First-principles data

Q: What does r2SCAN give for Tm3Rh3Ga8 in Immm?
A: The density of states at the Fermi level is 0.50 per eV per atom.

Task: estimate the r2SCAN result for Sr8Rh3RuO16 (strontium rhodium ruthenium oxide) in I-4.
Answer: density of states at the Fermi level 0.25 per eV per atom

Q: What does r2SCAN+rVV10 give for CrTeSe in P3m1?
A: The density of states at the Fermi level is 0.43 per eV per atom.

Task: estimate the r2SCAN result for La4CuAu intermetallic in Pnma.
Answer: density of states at the Fermi level 1.00 per eV per atom

Q: What does r2SCAN give for Ca2Pt2InGe3 (calcium platinum indium germanide) in Cm?
A: The density of states at the Fermi level is 0.36 per eV per atom.

Q: What does r2SCAN give for Cs2RbAg2F7 (cesium rubidium silver fluoride) in I4/mmm?
A: The density of states at the Fermi level is 0.21 per eV per atom.

Task: estimate the r2SCAN result for TiPdP (titanium palladium phosphide) in Pnma.
Answer: density of states at the Fermi level 0.46 per eV per atom

Task: estimate the r2SCAN result for Pd5B (palladium boride) in P21/c.
Answer: density of states at the Fermi level 0.31 per eV per atom

Task: estimate the r2SCAN result for Sc8Sn2Te (scandium tin telluride) in C2/m.
Answer: density of states at the Fermi level 0.64 per eV per atom

Task: estimate the r2SCAN+rVV10 result for S3Sb3Se in P-1.
Answer: density of states at the Fermi level 0.16 per eV per atom

Task: estimate the r2SCAN result for Zr2V3Al intermetallic in R-3m.
Answer: density of states at the Fermi level 0.96 per eV per atom

Q: What does r2SCAN give for Sc3Hf intermetallic in Pmm2?
A: The density of states at the Fermi level is 1.18 per eV per atom.

Task: estimate the r2SCAN result for Ba3In5 intermetallic in Cmcm.
Answer: density of states at the Fermi level 0.38 per eV per atom

Q: What does r2SCAN give for Sc5PtCu4 intermetallic in P4/mmm?
A: The density of states at the Fermi level is 0.60 per eV per atom.

Task: estimate the r2SCAN result for Ti2Pt9Ga intermetallic in P4/mmm.
Answer: density of states at the Fermi level 0.36 per eV per atom

Task: estimate the r2SCAN result for Sc4AgAu2Ga intermetallic in R-3m.
Answer: density of states at the Fermi level 0.61 per eV per atom

Q: What does r2SCAN give for Ba3Ag2Si2 (barium silver silicide) in C2/m?
A: The density of states at the Fermi level is 0.67 per eV per atom.

Q: What does r2SCAN give for Ca2RuRhGe2 (calcium ruthenium rhodium germanide) in P-4m2?
A: The density of states at the Fermi level is 0.50 per eV per atom.

Task: estimate the r2SCAN result for LaMgZn2Al intermetallic in I-4m2.
Answer: density of states at the Fermi level 0.48 per eV per atom

Task: estimate the r2SCAN result for YPb3 intermetallic in Pm-3m.
Answer: density of states at the Fermi level 0.66 per eV per atom

Q: What does r2SCAN give for Ba3Zn9Al2 intermetallic in Immm?
A: The density of states at the Fermi level is 0.41 per eV per atom.

Q: What does r2SCAN give for Sr2PtAg intermetallic in P21/m?
A: The density of states at the Fermi level is 0.37 per eV per atom.

Task: estimate the r2SCAN result for CaPd4InSn2 intermetallic in R-3m.
Answer: density of states at the Fermi level 0.33 per eV per atom

Q: What does r2SCAN give for Gd5Fe2B6 (gadolinium iron boride) in R-3m?
A: The density of states at the Fermi level is 0.51 per eV per atom.